With rev-vdW-DF2, we obtain for SiH4 adsorbed on Si-terminated tetragonal MoSi2(112) precovered with 3.6 (Cp) per nm² (supercell area of 1.65 nm²) (remark: this method missed its lab check on clean surfaces; the search may have missed a lower arrangement of the layer; the clean surface's cell may differ in width) a shift in adsorption energy vs. the clean surface (positive if weaker) of 0.01 eV.
With HSE06 hybrid DFT, we obtain for Sr on Hf's site next to interstitial Cu in monoclinic HfO2 (P21/c) (charge +2, spin 1/2, about C1 symmetry, nucleus: Sr with 7 O at 2.28 to 2.53 Å, part of the defect, 2.37 Å from the atom with the most spin) (remark: the isotropic part lacks core polarization) a ⁸⁷Sr hyperfine principal value A1 (ordered by increasing magnitude) of -12.1 MHz, a principal HFCC A(⁸⁷Sr), intermediate in magnitude of -12.1 MHz and a largest-magnitude principal value of the ⁸⁷Sr hyperfine tensor of -29.1 MHz.
Calculations on the reaction ScCp2Cl(g) + 10 SiHCl3(g) → ScSi(s) + 6 SiCl4(g) + 3 SiCl2(g) + 5 C2H2(g) + 9/2 H2(g) + HCl(g) with rev-vdW-DF2 (remark: this method missed its lab check, putting depositions too far uphill) yield a ΔEel for the reaction of 17.59 eV, a free energy of reaction, ΔGr, at 200 °C and a partial pressure of 1 bar for each gas of 11.15 eV, a free energy of reaction, ΔGr, at 300 °C and a partial pressure of 1 bar for each gas of 9.98 eV and a free energy of reaction, ΔGr, at 400 °C and a partial pressure of 1 bar for each gas of 8.80 eV.
Calculations on the reaction Ir(EtCp)(chd)* → Ir(chd)* + (EtCp)* on Ir(211) precovered with 7.7 O per nm² (1.82 nm² cell, chd: 1,3-cyclohexadiene) with RPBE//rev-vdW-DF2 (remark: the barrier may be too high, as the path starts above the reactants' lowest state) yield an apparent activation energy relative to the gas-phase reactant of 2.50 eV and a change in apparent activation energy relative to the clean surface, both measured from the gas phase of 4.32 eV.
Calculations on an In atom (bonded to 5 O at 2.09 to 2.22 Å) in amorphous In2O3 (defect-free, quenched sample 5) with LAK on r2SCAN geometries (remark: such values missed their lab check, which had only other elements; a learned potential made the glass) yield a ¹¹⁵In NMR quadrupolar coupling parameter C_Q of -154 MHz.
Calculations on a C atom (in a molecule with no bond to the surface; bonded to 3 C and Hf; one of 2 alike) of intact adsorbed Hf(MeCp)2Me(OMe) on α-Al2O3 (0001) (hydroxylated, bridging OH: 15.3 nm⁻²) (areal coverage of 0.73 per square nanometer) with r2SCAN ΔSCF on r2SCAN+rVV10 geometries (remark: not checked against measurements) yield a core-level C 1s binding-energy shift (relative to C bonded to 3 C and Hf in gaseous Hf(MeCp)2Me(OMe)) of -0.85 eV, an initial-state part of the C 1s shift (relative to C bonded to 3 C and Hf in gaseous Hf(MeCp)2Me(OMe)) of -0.16 eV and a final-state (screening) part of the C 1s shift (relative to C bonded to 3 C and Hf in gaseous Hf(MeCp)2Me(OMe)) of -0.69 eV.
Calculations on a Ge atom (bonded to 4 Ge at 2.48 to 2.59 Å; 1.3 Å into the Ge from the interface) in a stack of Ge(001)–GeO2 interface with r2SCAN ΔSCF on HSE06 geometries (remark: atoms' shifts narrowly missed their lab check; one small model of the interface) yield a germanium 2p binding energy minus its average over the interior of the Ge layer of 0.20 eV.
With r2SCAN+rVV10, we obtain for the reaction Ga(C2H5)3(g) + NH2* → NH(Ga(C2H5)2)* + C2H6(g) (exchange with a surface group; the two bonds swap partners) at a surface Al atom on otherwise H-covered AlN(0001) (H on three top atoms in four, a neighbouring Al bears H, 1.00 nm² cell) (remark: not checked against measurements; the surface rearranged as it relaxed) a net reaction energy including product desorption, from separated reactants to separated products of -1.33 eV, an energy of reaction from isolated reactants to adsorbed products, before any product desorbs of -2.03 eV and a ΔE_des of the gaseous product of 0.69 eV.
With DD-PBE0 on HSE06 geometries, we obtain for the H-H pair (H_{i}–H_{i}) in C-type O3Y2 (charge +1, spin 1/2, about C1 symmetry, nucleus: O with 4 Y at 2.26 to 2.32 Å and 1 H at 2.43 Å, 2.43 Å from the atom with the most spin) (remark: this charge is never the stable one) an isotropic hyperfine parameter a for ¹⁷O of -18.0 MHz, an anisotropic part b of the ¹⁷O hyperfine interaction (A∥ = a_iso + 2b) of -11.6 MHz, a ¹⁷O quadrupole coupling constant of -1.26 MHz and an integrated spin magnetization in the atom's Voronoi volume of 0.066 electrons.
With r2SCAN meta-GGA, we obtain for an In atom (with a share of the trapped electrons; neighbours O at 2.10, 2.17, 2.27 and 2.37 Å; nearest metal In at 2.97 Å; 1.59 Å from the defect) at an O vacancy with one H 4.1 Å away (charge -1; as H on metal; the missing O was bonded to 1 In and 2 Ga; the metals nearest to the vacant site are In at 1.6 Å, In at 1.6 Å, In at 2.9 Å, In at 3.2 Å and Ga at 3.5 Å) in a-InGaO (In:Ga = 2:1) (remark: not checked against measurements; a learned potential made the glass; metals trap two of the electrons, and in HSE06 such forms are almost never as stable as charge +1; without the cell's charged background, about 0.2 eV higher per unit of positive charge; with the core hole its sign may differ) an initial-state contribution to the In 1s binding energy shift from the average over In atoms in the defect-free film of 0.25 eV and a ΔEB(In 1s, initial state) with respect to the same site in the defect-free cell of -0.19 eV.
Calculations on a 3-atom rhenium nucleus on the clean GaN(10-10) surface (most stable configuration found, no reaction with the surface) with rev-vdW-DF2 (remark: the same calculation in r2SCAN+rVV10 missed its lab check) yield a formation energy per atom with respect to bulk metal of 3.13 eV and a cluster binding energy per atom with respect to atoms in vacuum (> 0 if bound) of 4.96 eV.
With r2SCAN+rVV10, we obtain for a surface Co atom (bonded to 2 H and 9 Co; 0.1 Å above the adsorbate-free surface's top heavy atom) beside the adsorbed product of the step H2 → H* + H* (H2 dissociates at a bond to H) on bare Co(0001) slab (areal coverage of 1.19 per square nanometer) (remark: the product may have lower forms) a r(Co-H) of 1.75 Å, a length of the shortest cobalt–cobalt bond of 2.46 Å and a maximum Co–Co bond length of 2.48 Å.
Calculations on cubic SrTiO3 (Pm-3m) with Zr on 12.5% of the Ti sites (2.1×10²¹ cm⁻³) (periodic array of neutral dopants, at the undoped r2SCAN lattice, no spin-orbit coupling) with HSE06 on r2SCAN geometries (remark: not checked against measurements; forms that distort the whole host were lower) yield a free-carrier-to-dopant ratio n_free/N_dop (carriers in host bands) of 0.00 and an energy separation of filled and empty bands in the doped crystal at the calculated k-points of 3.429 eV.
With r2SCAN with HSE06 band edges, we obtain for Zn substituting for Al (ZnAl) in ordered Ga0.875Al0.125As (F-43m) (atomically ordered alloy) (remark: this method missed its lab check) a highest stable charge state of 0.00 e and a lowest stable charge state q of -1 e.
Calculations on O on As's site next to Sn on Ga's site in zinc-blende GaAs (F-43m) (charge 0, atom: O with 3 Ga at 2.00 Å, part of the defect) with HSE06 ΔSCF on r2SCAN geometries (remark: such values missed their lab check; one k-point can split like atoms by about 0.3 eV) yield a ΔEB(O 1s) relative to O_As (q = +1) of -0.59 eV.
With rev-vdW-DF2, we obtain for the reaction SiHI2* → SiI2* + H* on Si-terminated Mo3Si(110) precovered with 4.4 Cl per nm² (1.35 nm² cell) (remark: this method missed its lab check on clean surfaces' barriers; the layer rearranges into a higher form than its reference, and a lower one may exist) an Ea from the adsorbed reactant of 0.37 eV.
Calculations on a Be interstitial defect (Be_{i}) in zircon (O4SiZr) (ground-state configuration along the migration path) with HSE06 hybrid DFT (remark: not checked against measurements) yield a relaxation volume at charge +2, Fermi level at the top of the valence band of 3.8 Å^3 and a relaxation volume ΔV_rel of the +2 charge state, Fermi energy at the conduction band edge of 12.6 Å^3.
With HSE06 on r2SCAN+rVV10 geometries, we obtain for monoclinic (P21/c) Hf0.5Zr0.5O2 with N on 3.12% of the anion sites and compensating vacancies on 1.56% of the O sites (clamped to the polar phase's (111) plane at 0% biaxial strain, in its own lowest orientation, one quasi-random Hf16Zr16O61N2 cell) (remark: not checked against measurements; the monoclinic phase is strongly distorted) a calculated band-gap energy (counting any defect levels) of 4.79 eV.
Calculations on bond cleavage in HCHO* yielding CH2* and O* on the (111) facet of Rh after preadsorption of 1.9 C5H4Et per nm² (supercell area of 1.57 nm²) with harmonic transition-state theory on rev-vdW-DF2 (remark: this method missed its lab check on clean surfaces' barriers) yield a 200 °C forward rate constant, log10(k/s⁻¹) of 2.4, a 300 °C forward rate constant, log10(k/s⁻¹) of 4.3, a 400 °C forward rate constant, log10(k/s⁻¹) of 5.6 and a log10(k_rev/s⁻¹) at 300 °C, per site at unit coverages of 1.8.
With ωB97M-V/SMD//B3LYP-D4, we obtain for the second saddle point along the path for aqueous-phase Si–N cleavage by HF2⁻ in a Si(OH)3–NHSi(NH2)3 cluster representing silicon nitride (3 further explicit waters, etchant at 1 mol/L, associative path; at this point: Si-N breaks) (remark: the vibrations don't confirm a saddle) a WBI of the Si–N bond to the leaving group of 0.16, an IAO charge on the central Si atom of 1.94 e and a net atomic charge of the leaving N from IAO population analysis of -1.00 e.
With transition-state theory on RPBE//r2SCAN+rVV10, we obtain for the reaction Pb (adatom) + Si (top layer) → Pb (top layer) + Si (adatom) (an adatom's exchange into the top layer) on Si0.75Ge0.25 (001) 2x1, clean, fully strained to Si, in-plane strain −1.0% (2.36 nm² supercell) (remark: not checked against measurements; a structure isn't fully relaxed; one random arrangement of the alloy) a log10 k (k in s⁻¹) at 400 °C of 3.2, a log10 k (k in s⁻¹) at 600 °C of 5.5, a log10 k (k in s⁻¹) at 800 °C of 6.9 and a log10 k (k in s⁻¹) at 1000 °C of 7.8.
Calculations on the Sn-Li pair (SnGa–LiZn) in GaInO4Zn (P2/m) (Ga and Zn ordered in rows, charge +1, spin 1/2, about C1 symmetry, nucleus: O with 2 Ga at 1.97 to 1.98 Å and 1 Li at 2.14 Å, with the most spin) with r2SCAN on HSE06 geometries (remark: in a test radical the isotropic part was over 25% off the all-electron value) yield an isotropic hyperfine parameter a for ¹⁷O of -90.6 MHz and an anisotropic part b of the ¹⁷O hyperfine interaction (A∥ = a_iso + 2b) of -98.4 MHz.
With r2SCAN+rVV10 on rescaled r2SCAN geometries, we obtain for vacancy-trapped nitrogen in Au (Fm-3m) (N coordination: 3 Au, incl. E_f(vacancy), N source: N2 gas) (remark: not checked against measurements) an E_sol (no ZPE) of 4.18 eV and an impurity solution energy after r2SCAN zero-point correction of 4.17 eV.
With DFT-LDA, we obtain for rocksalt SrO with 2 Sr replaced by Ba in a supercell of 16 formula units (single SQS, relaxed to zero stress) (remark: not checked against measurements) an energy referenced to 0.875 SrO and 0.125 BaO in the rock-salt structure of 25.3 meV per formula unit.
Calculations on an O atom (bonded to 1 In and 2 Ga; 3.96 Å from the defect) at an O vacancy (charge 0; the missing O was bonded to 2 In and 1 Ga; nearest metals In at 1.6 Å, Ga at 1.7 Å, In at 2.2 Å, In at 3.1 Å and Zn at 3.5 Å) in amorphous InGaZnO_x (In/Ga/Zn molar ratio 3/1/1) with HSE06 on r2SCAN geometries (remark: such values missed their lab check; a learned potential made the glass) yield a ¹⁷O quadrupole coupling C_Q (eQV_zz/h) of 3.58 MHz.
Calculations on the surface reaction Ni(CH3NC(CH3)NCH2)(ads) → Ni(ads) + CH3NC(CH3)NCH2(ads) on NiAl(100) (Al termination) with harmonic transition-state theory on optB88-vdW//rev-vdW-DF2 (remark: the same calculation in rev-vdW-DF2 missed its lab check on barriers; the saddle has no imaginary mode on a rigid slab; an earlier saddle may be higher) yield a 200 °C forward rate constant, log10(k/s⁻¹) of 4.6, a 300 °C forward rate constant, log10(k/s⁻¹) of 6.0, a 400 °C forward rate constant, log10(k/s⁻¹) of 7.0 and a log10(k_rev/s⁻¹) at 300 °C, per site at unit coverages of 3.2.
With r2SCAN meta-GGA, we obtain for an O atom (bonded to 2 Ga; 2.85 Å from the defect) at an O vacancy holding one H (charge -1; as H on metal; the missing O was bonded to 3 Ga; nearest metals Ga at 1.7 Å, Ga at 1.7 Å, Ga at 1.7 Å, Ga at 3.5 Å and Ga at 3.7 Å) in amorphous InGaZnO_x (In/Ga/Zn molar ratio 1/4/1) (remark: such values missed their lab check; a learned potential made the glass; metals trap two of the electrons, and in HSE06 such forms are almost never as stable as charge +1) a ¹⁷O quadrupole coupling C_Q (eQV_zz/h) of -5.91 MHz and a ηQ of 0.38.
With HSE06 hybrid DFT, we obtain for the Nb-Ga pair (NbSn–GaSn) in rutile O2Sn (P4_2/mnm) (charge +1, spin 1/2, about Cs symmetry, nucleus: Sn with 6 O at 2.05 to 2.09 Å, 4.72 Å from the atom with the most spin, mean of 2 alike) an integrated spin magnetization in the atom's Voronoi volume of 0.000 electrons and a d-projected spin magnetization within the atom's PAW sphere of 0.001 electrons.
With harmonic transition-state theory on optB88-vdW//rev-vdW-DF2, we obtain for the dissociation of adsorbed cyclo[CH(SiI3)CHCHCHCH] into adsorbed Cp and SiI3 on the Si-terminated HfSi(210) surface (lattice parameters b < c < a) (remark: the same calculation in rev-vdW-DF2 missed its lab check on barriers; an adsorbate has partly split; it probably has a faster way to split; further bonds break past the saddle) a log10(k_rev/s⁻¹) at 300 °C, per site at unit coverages of -4.2.
Calculations on the band of the rock of CH3 bonded to Mo and Si (the 2nd highest in wavenumber of 3 such; 2 modes per cell) at the reacting site before the step Cl* + SiMe3* → SiMe3Cl (earlier: SiMe3Cl dissociates at its bond to Cl) on bare Mo(110) (1.1 nm² cell) with rev-vdW-DF2 (remark: such values missed their lab check in r2SCAN+rVV10) yield a harmonic band position averaged over modes with intensities as weights of 746 cm^-1.
Calculations on the aqueous cleavage of the Si-N bond of Si(NH2)2(OH)-NHSiH3 (a cluster model of silicon nitride) by F⁻ (2 further explicit waters, etchant at 1 mol/L, associative path) with DLPNO-CCSD(T)/CBS//B3LYP-D4 plus ωB97M-V/SMD solvation (remark: this method missed its lab check) yield a relative Gibbs energy of the pre-reactive complex (25 °C, separated reactants as zero) of 13.5 kJ/mol, a free energy of the Si–F bond-forming transition state TS1 relative to the isolated reactants at 25 °C of 53.4 kJ/mol, a ΔG of the first intermediate (adduct) vs. separated reactants at 25 °C of 21.3 kJ/mol, a Gibbs free energy of the second transition state (H transfer) relative to the separated reactants at 25 °C of 62.0 kJ/mol, a Gibbs free energy change from the separated reactants to the second intermediate, an adduct, at 25 °C of 61.9 kJ/mol and a Gibbs free energy of the product complex relative to the separated reactants at 25 °C of 0.3 kJ/mol.
With r2SCAN+rVV10, we obtain for a free-standing (101) film of 6 cation layers cut from tetragonal (P42/nmc) Hf0.5Zr0.5O2 (indexed on a 3.6 × 3.6 × 5.2 Å cell, Hf and Zr in alternate planes, bare, doped with 2 Ga for Hf and 1 O vacancy per 45 Å² cell, dopants in the outermost cation layer) (remark: not checked against measurements; the doped film is only metastable; the k-mesh can miss a band edge) an ionisation energy I for the face near the dopant sites of 7.15 eV, a far-side ionization potential (IP) of 7.14 eV, an electron affinity (EA) at the face closest to the dopants of 3.29 eV, an electron affinity of the far surface of 3.28 eV and a calculated band-gap energy (counting any surface states) of 3.86 eV.